Q: What does GGA-PBEsol give for Pt2Cd (P-3m1) (on the lattice of Pt2Ag)?
A: The resistivity from phonons at 300 K (in the basal plane) is 4.004 μΩ cm, the resistivity from phonons at 300 K (along c) is 10.09 μΩ cm, the electron-phonon coupling constant λ is 0.197 and the electrons' mean free path at 300 K is 18.09 nm.

Q: What does r²SCAN give for B2CPt2Sr (I4/mmm, #139)?
A: The resistivity from phonons at 300 K (in the basal plane) is 17.26 μΩ cm, the resistivity from phonons at 300 K (along c) is 13.83 μΩ cm, the electron-phonon coupling constant λ is 0.237 and the electrons' mean free path at 300 K is 19.22 nm.

Task: estimate the r²SCAN result for Ta5W2 (R-3m, #166).
Answer: resistivity from phonons at 300 K (in the basal plane) 12.92 μΩ cm, resistivity from phonons at 300 K (along c) 16.53 μΩ cm, electron-phonon coupling constant λ 0.563 and electrons' mean free path at 300 K 5.854 nm

Q: What does GGA-PBEsol give for AlNTi3 (P4/mbm, #127) (on the lattice of Ti3GaN) (remark: doubtful)?
A: The resistivity from phonons at 300 K (in the basal plane) is 110.6 μΩ cm, the resistivity from phonons at 300 K (along c) is 59.46 μΩ cm, the electron-phonon coupling constant λ is 0.306 and the electrons' mean free path at 300 K is 2.866 nm.

Task: estimate the r²SCAN result for Al4Pd5Zn (P4/mmm, #123) (on the lattice of MgPd5Al4).
Answer: resistivity from phonons at 300 K (in the basal plane) 9.883 μΩ cm, resistivity from phonons at 300 K (along c) 10.37 μΩ cm, electron-phonon coupling constant λ 0.464 and electrons' mean free path at 300 K 11.31 nm

Q: What does GGA-PBEsol give for AlSr (I4/mmm, #139) (on the lattice of BaAl)?
A: The resistivity from phonons at 300 K (in the basal plane) is 173.6 μΩ cm, the resistivity from phonons at 300 K (along c) is 82.35 μΩ cm, the electron-phonon coupling constant λ is 1.020 and the electrons' mean free path at 300 K is 2.266 nm.

Q: What does r²SCAN give for LaRhSi2 (R-3m, #166)?
A: The resistivity from phonons at 300 K (in the basal plane) is 32.36 μΩ cm, the resistivity from phonons at 300 K (along c) is 62.02 μΩ cm, the electron-phonon coupling constant λ is 0.526 and the electrons' mean free path at 300 K is 5.457 nm.

Q: What does GGA-PBEsol give for barium disilicide (P63/mmc, #194) (on the lattice of SrSi2)?
A: The resistivity from phonons at 300 K (in the basal plane) is 22.68 μΩ cm, the resistivity from phonons at 300 K (along c) is 44.20 μΩ cm, the electron-phonon coupling constant λ is 0.483 and the electrons' mean free path at 300 K is 6.562 nm.

Task: estimate the r²SCAN result for N2Sc3 (P-3m1, #164).
Answer: resistivity from phonons at 300 K (in the basal plane) 15.02 μΩ cm, resistivity from phonons at 300 K (along c) 85.82 μΩ cm, electron-phonon coupling constant λ 0.214 and electrons' mean free path at 300 K 9.982 nm

Task: estimate the r²SCAN result for GeSiW (I4mm, #107).
Answer: resistivity from phonons at 300 K (in the basal plane) 17.68 μΩ cm, resistivity from phonons at 300 K (along c) 11.42 μΩ cm, electron-phonon coupling constant λ 0.102 and electrons' mean free path at 300 K 34.99 nm

Q: What does r²SCAN give for AgCu2Ti (I-4m2)?
A: The resistivity from phonons at 300 K (in the basal plane) is 27.79 μΩ cm, the resistivity from phonons at 300 K (along c) is 64.94 μΩ cm, the electron-phonon coupling constant λ is 0.417 and the electrons' mean free path at 300 K is 3.762 nm.

Q: What does GGA-PBEsol give for Pt5InP (P4/mmm)?
A: The resistivity from phonons at 300 K (in the basal plane) is 18.22 μΩ cm, the resistivity from phonons at 300 K (along c) is 12.84 μΩ cm, the electron-phonon coupling constant λ is 0.159 and the electrons' mean free path at 300 K is 22.34 nm.

Q: What does r²SCAN give for YAgAs (P63/mmc) (on the lattice of YPdAs)?
A: The resistivity from phonons at 300 K (in the basal plane) is 72.73 μΩ cm, the resistivity from phonons at 300 K (along c) is 51.98 μΩ cm, the electron-phonon coupling constant λ is 0.827 and the electrons' mean free path at 300 K is 2.431 nm.

Q: What does r²SCAN give for HfMo2N6Nb3 (P3m1, #156)?
A: The resistivity from phonons at 300 K (in the basal plane) is 68.23 μΩ cm, the resistivity from phonons at 300 K (along c) is 2156 μΩ cm, the electron-phonon coupling constant λ is 1.455 and the electrons' mean free path at 300 K is 1.810 nm.

Task: estimate the r²SCAN result for Al2ScSi2 (P-3m1, #164).
Answer: resistivity from phonons at 300 K (in the basal plane) 10.74 μΩ cm, resistivity from phonons at 300 K (along c) 146.0 μΩ cm, electron-phonon coupling constant λ 0.258 and electrons' mean free path at 300 K 11.17 nm

Task: estimate the r²SCAN result for AsPd2SiSr (I4mm, #107).
Answer: resistivity from phonons at 300 K (in the basal plane) 41.58 μΩ cm, resistivity from phonons at 300 K (along c) 15.71 μΩ cm, electron-phonon coupling constant λ 0.501 and electrons' mean free path at 300 K 5.689 nm

Task: estimate the r²SCAN result for AgLaMg (I4/mmm, #139).
Answer: resistivity from phonons at 300 K (in the basal plane) 81.21 μΩ cm, resistivity from phonons at 300 K (along c) 67.74 μΩ cm, electron-phonon coupling constant λ 0.736 and electrons' mean free path at 300 K 2.550 nm

Task: estimate the r²SCAN result for Al3Cu (P-3m1, #164).
Answer: resistivity from phonons at 300 K (in the basal plane) 4.411 μΩ cm, resistivity from phonons at 300 K (along c) 4.015 μΩ cm, electron-phonon coupling constant λ 0.342 and electrons' mean free path at 300 K 18.90 nm

Q: What does GGA-PBEsol give for Si5Ti3 (P-62m, #189)?
A: The resistivity from phonons at 300 K (in the basal plane) is 73.62 μΩ cm, the resistivity from phonons at 300 K (along c) is 88.07 μΩ cm, the electron-phonon coupling constant λ is 0.762 and the electrons' mean free path at 300 K is 3.361 nm.

Q: What does r²SCAN give for Co3MoRu3Ta (P4mm, #99)?
A: The resistivity from phonons at 300 K (in the basal plane) is 13.62 μΩ cm, the resistivity from phonons at 300 K (along c) is 23.19 μΩ cm, the electron-phonon coupling constant λ is 0.312 and the electrons' mean free path at 300 K is 7.383 nm.

Q: What does r²SCAN give for InPd3 (P63/mmc, #194)?
A: The resistivity from phonons at 300 K (in the basal plane) is 14.58 μΩ cm, the resistivity from phonons at 300 K (along c) is 10.30 μΩ cm, the electron-phonon coupling constant λ is 0.177 and the electrons' mean free path at 300 K is 14.39 nm.

Q: What does r²SCAN give for GeHfNi (P63mc, #186) (remark: doubtful)?
A: The resistivity from phonons at 300 K (in the basal plane) is 30.61 μΩ cm, the resistivity from phonons at 300 K (along c) is 91.25 μΩ cm, the electron-phonon coupling constant λ is 0.175 and the electrons' mean free path at 300 K is 38.76 nm.

Task: estimate the GGA-PBEsol result for Ag4Sc (I4/m).
Answer: resistivity from phonons at 300 K (in the basal plane) 9.207 μΩ cm, resistivity from phonons at 300 K (along c) 8.269 μΩ cm, electron-phonon coupling constant λ 0.143 and electrons' mean free path at 300 K 19.36 nm

Q: What does GGA-PBEsol give for Li3O (P-31m, #162) (remark: doubtful)?
A: The resistivity from phonons at 300 K (in the basal plane) is 39.18 μΩ cm, the resistivity from phonons at 300 K (along c) is 58.86 μΩ cm, the electron-phonon coupling constant λ is 0.147 and the electrons' mean free path at 300 K is 15.42 nm.

Q: What does GGA-PBEsol give for AuCu (I41/amd, #141)?
A: The resistivity from phonons at 300 K (in the basal plane) is 3.174 μΩ cm, the resistivity from phonons at 300 K (along c) is 2.605 μΩ cm, the electron-phonon coupling constant λ is 0.168 and the electrons' mean free path at 300 K is 29.59 nm.
Experiment gives AuCu (Fm-3m) a resistivity of 14 μΩ cm (atomically disordered).

Q: What does GGA-PBEsol give for Al8LaZr3 (P3m1, #156) (remark: doubtful)?
A: The resistivity from phonons at 300 K (in the basal plane) is 48.98 μΩ cm, the resistivity from phonons at 300 K (along c) is 51.51 μΩ cm, the electron-phonon coupling constant λ is 0.215 and the electrons' mean free path at 300 K is 6.609 nm.

Q: What does r²SCAN give for Al3Nb2W (R-3m, #166)?
A: The resistivity from phonons at 300 K (in the basal plane) is 73.31 μΩ cm, the resistivity from phonons at 300 K (along c) is 46.91 μΩ cm, the electron-phonon coupling constant λ is 0.846 and the electrons' mean free path at 300 K is 2.623 nm.

Q: What does GGA-PBEsol give for Ba2NaSr (P4mm, #99) (remark: doubtful)?
A: The resistivity from phonons at 300 K (in the basal plane) is 72.18 μΩ cm, the resistivity from phonons at 300 K (along c) is 138.8 μΩ cm, the electron-phonon coupling constant λ is 0.365 and the electrons' mean free path at 300 K is 5.037 nm.

Q: What does r²SCAN give for CuIn3Pd4 (P4/mmm, #123)?
A: The resistivity from phonons at 300 K (in the basal plane) is 8.189 μΩ cm, the resistivity from phonons at 300 K (along c) is 9.600 μΩ cm, the electron-phonon coupling constant λ is 0.327 and the electrons' mean free path at 300 K is 14.41 nm.

Task: estimate the GGA-PBEsol result for SY2 (P63mc, #186) (on the lattice of Sc2S).
Answer: resistivity from phonons at 300 K (in the basal plane) 41.31 μΩ cm, resistivity from phonons at 300 K (along c) 91.15 μΩ cm, electron-phonon coupling constant λ 0.249 and electrons' mean free path at 300 K 6.509 nm

Q: What does r²SCAN give for AgCu2Zn3 (P4/mmm, #123)?
A: The resistivity from phonons at 300 K (in the basal plane) is 4.556 μΩ cm, the resistivity from phonons at 300 K (along c) is 5.776 μΩ cm, the electron-phonon coupling constant λ is 0.329 and the electrons' mean free path at 300 K is 17.46 nm.

Q: What does r²SCAN give for Co2Si2Y (I4/mmm, #139)?
A: The resistivity from phonons at 300 K (in the basal plane) is 16.54 μΩ cm, the resistivity from phonons at 300 K (along c) is 7.927 μΩ cm, the electron-phonon coupling constant λ is 0.171 and the electrons' mean free path at 300 K is 13.03 nm.